At the Stillinger-Weber (force field) level, Cd4ZnS3Se2 in Cm, no. 8 shows a K0 of 62 GPa. At the PBEsol level, Pd6Au5Zn in Immm, no. 71 shows a K0 of 176 GPa.